[transition-state theory on r2SCAN+rVV10 (no better than guessing on published processes)] clean Ge(100)-p(2×2) with buckled dimers vs. amorphous SiO2 with 4.1 OH/nm², initial uptake of Ge2H6 with no inhibitor, precursor at 10 Pa (remark: this method missed its lab check on sticking probabilities; first steps on ideal surfaces, not a film's selectivity; one patch of a glass that a learned potential made; the limits are for a further step that takes 1 s or no time; the slab has a lower form; this approach missed its lab check on selectivity; uptake on bare Ge is rough): lower limit of log10 of the uptake rate on bare Ge over that on SiO2 (600 °C) = 6.9, upper limit of log10 of the uptake rate on bare Ge over that on SiO2 (600 °C) = 8.0